Compound  Symmetry  System  Theory  Result
4H-SiC  -  Pt_Si defect, 4H polytype, charge +1, spin 1/2, on the hexagonal site of Si, about Cs symmetry, nucleus: C with 4 Si at 1.87 to 1.89 Å, 4.77 Å from the atom with the most spin, mean of 2 alike  PBEsol on HSE06 geometries  isotropic ¹³C hyperfine coupling constant 13.1 MHz; dipolar ¹³C hyperfine coupling constant T (A∥ = a_iso + 2T) 1.99 MHz; Voronoi spin population of the atom 0.020 electrons
C  Fd-3m  In on C's site, charge +1, spin 1, about C3v symmetry, nucleus: C with 3 C at 1.48 to 1.50 Å and 1 In at 1.93 Å, with the most spin, mean of 3 alike  HSE06 hybrid DFT  isotropic ¹³C hyperfine coupling constant 21.9 MHz; dipolar ¹³C hyperfine coupling constant T (A∥ = a_iso + 2T) 21.1 MHz; Voronoi spin population of the atom 0.346 electrons; spin-up minus spin-down s occupation in the atom's PAW sphere 0.014 electrons; local p-channel spin population (PAW-sphere projection) 0.232 electrons